First-principles data

Compound; Space group; System; Theory; Result
Ti2MnPt2CuIn2; P-4m2; -; PBEsol; "elastic stiffness constant C13 130.9 GPa; elastic stiffness constant C33 150.1 GPa; elastic stiffness constant C44 77.44 GPa; maximum local spin moment 2.329 μB; VRH Poisson's ratio 0.384; longitudinal wave velocity of the polycrystalline aggregate 3.804 km s⁻¹"
Nb3VTe8; P-6m2; -; rVV10; "elastic stiffness constant C13 18.63 GPa; elastic stiffness constant C33 51.30 GPa; elastic stiffness constant C44 13.83 GPa; maximum local spin moment 1.104 μB; VRH Poisson's ratio 0.264"
ytterbium oxysulfide (Yb2O2S); P-3m1; at 3 GPa; PBEsol; "elastic stiffness constant C13 97.41 GPa; elastic stiffness constant C33 246.8 GPa; elastic stiffness constant C44 98.29 GPa; VRH Poisson's ratio 0.275; longitudinal wave velocity of the polycrystalline aggregate 5.327 km s⁻¹; shear sound speed (polycrystalline) 2.968 km s⁻¹"
CsSnSb; P63mc; -; optPBE-vdW; "elastic stiffness constant C13 12.52 GPa; elastic stiffness constant C33 33.95 GPa; elastic stiffness constant C44 13.94 GPa; VRH Poisson's ratio 0.255; longitudinal wave velocity of the polycrystalline aggregate 2.753 km s⁻¹; shear sound speed (polycrystalline) 1.580 km s⁻¹"
CdAlPS; R3m; -; PBEsol; "elastic stiffness constant C13 47.34 GPa; elastic stiffness constant C33 140.5 GPa; elastic stiffness constant C44 26.28 GPa; VRH Poisson's ratio 0.318; longitudinal wave velocity of the polycrystalline aggregate 5.510 km s⁻¹; shear sound speed (polycrystalline) 2.846 km s⁻¹"
Ni5Cu; P-6m2; -; PBEsol; "elastic stiffness constant C13 130.9 GPa; elastic stiffness constant C33 384.7 GPa; elastic stiffness constant C44 62.48 GPa; maximum local spin moment 0.672 μB; VRH Poisson's ratio 0.326; longitudinal wave velocity of the polycrystalline aggregate 5.938 km s⁻¹"
Fe7Al; I4/mmm; -; LDA; "elastic stiffness constant C13 193.8 GPa; elastic stiffness constant C33 305.1 GPa; elastic stiffness constant C44 164.9 GPa; maximum local spin moment 2.189 μB; magneto-crystalline anisotropy energy per atom (positive values indicate an easy axis) -0.010 meV/atom; MCA energy density (+ easy axis, − easy plane) -0.158 MJ/m³"
Rb2K2CdP2; R-3m; -; PBEsol; "elastic stiffness constant C13 6.81 GPa; elastic stiffness constant C33 39.67 GPa; elastic stiffness constant C44 5.55 GPa; VRH Poisson's ratio 0.291; longitudinal wave velocity of the polycrystalline aggregate 3.143 km s⁻¹; shear sound speed (polycrystalline) 1.707 km s⁻¹"
NbZn2Tl; P4/mmm; -; PBEsol; "elastic stiffness constant C13 79.88 GPa; elastic stiffness constant C33 191.3 GPa; elastic stiffness constant C44 72.29 GPa; VRH Poisson's ratio 0.273; longitudinal wave velocity of the polycrystalline aggregate 4.495 km s⁻¹; shear sound speed (polycrystalline) 2.512 km s⁻¹"
CsRbBr2F4; R-3m; -; PBEsol; "elastic stiffness constant C13 15.68 GPa; elastic stiffness constant C33 44.37 GPa; elastic stiffness constant C44 9.90 GPa; VRH Poisson's ratio 0.355; longitudinal wave velocity of the polycrystalline aggregate 2.477 km s⁻¹; shear sound speed (polycrystalline) 1.173 km s⁻¹"
CdPt2Al; P4/mmm; on the lattice of MgPt2Al; r2SCAN; "elastic stiffness constant C13 197.4 GPa; elastic stiffness constant C33 297.2 GPa; elastic stiffness constant C44 86.76 GPa; VRH Poisson's ratio 0.376; longitudinal wave velocity of the polycrystalline aggregate 4.567 km s⁻¹; shear sound speed (polycrystalline) 2.037 km s⁻¹"
Ag2ClI; P3m1; -; PBEsol; "elastic stiffness constant C13 29.49 GPa; elastic stiffness constant C33 41.79 GPa; elastic stiffness constant C44 3.16 GPa; VRH Poisson's ratio 0.439; longitudinal wave velocity of the polycrystalline aggregate 2.736 km s⁻¹; shear sound speed (polycrystalline) 0.905 km s⁻¹"